| formula | space group | functional | result |
|---|---|---|---|
| Lu2HfIr3 | P4/mmm | DFT-r2SCAN | occupation n_5d per Ir atom 8.0; mean energy of the filled iridium 5d states measured from the Fermi level -3.19 eV |
| Na3LiPu2Se6 | C2/m | r²SCAN+rVV10 | occupation n_6d per Pu atom 2.4; occupation n_5f per Pu atom 5.1; occupied Pu 5f band centre relative to the VBM -1.35 eV; occupation n_4p per Se atom 4.7; occupied Se 4p band centre relative to the VBM -1.73 eV |
| AcAsO4 | P21/c | DFT-r2SCAN | occupation n_4p per As atom 1.2; occupied As 4p band centre relative to the VBM -4.11 eV; occupation n_2p per O atom 4.9; occupied O 2p band centre relative to the VBM -1.83 eV |
| Cs3AgCo2Br8 | P-3m1 | r²SCAN+U+rVV10 | occupation n_4p per Br atom 5.6; occupied Br 4p band centre relative to the VBM -1.76 eV |